Calculated properties

When a single Cu adatom on Al(111) with 0.25 ML Si substituted into the top layer is calculated with r2SCAN+rVV10 (remark: the added element's arrangement is assumed), the d_min(adatom–Al) at the saddle point of the lowest-energy hopping path is 2.32 Å, the height above the topmost atom of the clean surface at the saddle point of the lowest-barrier hop is 1.56 Å and the Hirshfeld spin moment (absolute value) of the diffusing adatom at the top of the lowest hopping barrier is 0.00 Bohr magnetons.